Mg2TaN3 (Cmc21) by a fit to the RPA's screening (on r2SCAN's bands) -> inverse range of the screening 1.33 Å⁻¹
Li5MgZnAs3 (P63mc) by a fit to the RPA's screening (on r2SCAN's bands) -> inverse range of the screening 1.13 Å⁻¹
AlNb3O6 (P6322) by a fit to the RPA's screening (on r2SCAN's bands) -> inverse range of the screening 1.42 Å⁻¹
Ag2CdSiTe2Se2 (C2) by a fit to the RPA's screening (on r2SCAN's bands) -> inverse range of the screening 1.19 Å⁻¹